First-principles data

| Formula | Symmetry | Case | Functional | Density of states within about 0.4 eV of the Fermi level [states/eV per atom] |
|---|---|---|---|---|
| monoclinic AgSbSe3 | C2/m | neutral Sb vacancy (V_{Sb}), 30-atom cell | r2SCAN+D3(BJ) | 0.423 |